Computed values

tetragonal In<sub>6</sub>PtSr (space group P4/mmm) by r²SCAN => heat of formation -0.5 eV/atom
tetragonal Pb<sub>2</sub>FeTaO<sub>6</sub> (lead iron tantalate) (space group P4/mmm) by LDA (remark: not the ground state; doubtful: it includes the strain energy of another functional's geometry) => heat of formation -2.2 eV/atom
orthorhombic CuLa<sub>3</sub> (space group Pnma) by r²SCAN => heat of formation -0.1 eV/atom
tetragonal Al<sub>4</sub>La<sub>2</sub>Si<sub>4</sub>ON (space group P4/mmm) by GGA-PBEsol => heat of formation -0.6 eV/atom
W8Re (space group I4/mmm) by r²SCAN => heat of formation 0.0 eV/atom
WNbSi3C5 (space group P3m1) by GGA-PBEsol => heat of formation 0.1 eV/atom
tetragonal In<sub>2</sub>Cd<sub>2</sub>AuRu (space group P4/mmm) by GGA-PBEsol => heat of formation 0.1 eV/atom
rhombohedral YCaB<sub>2</sub>O<sub>6</sub> (space group R-3) by WC (remark: doubtful: it includes the strain energy of another functional's geometry) => heat of formation -2.8 eV/atom
monoclinic RuCa<sub>2</sub>AsO<sub>6</sub> (space group C2/m) by GGA-PBEsol => heat of formation -2.0 eV/atom
orthorhombic GaIn<sub>4</sub>PSb<sub>4</sub> (space group Imm2) by HSE (remark: doubtful: it includes the strain energy of another functional's geometry) => heat of formation -0.2 eV/atom
triclinic Nb<sub>2</sub>PtS<sub>6</sub> (space group P1) by PET-OMAD-S (machine-learned potential) (remark: doubtful: it includes the strain energy of another functional's geometry) => heat of formation -0.8 eV/atom
tetragonal CdAu<sub>2</sub>GeTe<sub>4</sub> (space group I-42m) by SCAN (remark: doubtful: it includes the strain energy of another functional's geometry) => heat of formation -0.2 eV/atom
rhombohedral WHfCSi (space group R3m) by r²SCAN => heat of formation -0.3 eV/atom
monoclinic Y<sub>4</sub>OTe<sub>5</sub> (space group C2/m) by GGA-PBEsol => heat of formation -1.5 eV/atom
triclinic Zr<sub>3</sub>S<sub>2</sub>Te<sub>2</sub>Se<sub>2</sub> (space group P1), P1-ordered, unlike-pair fraction 60% by LDA (remark: doubtful: it includes the strain energy of another functional's geometry) => heat of formation -1.3 eV/atom
tetragonal Ga<sub>2</sub>MoTi<sub>2</sub> (space group P4/mbm) by GGA-PBEsol => heat of formation -0.4 eV/atom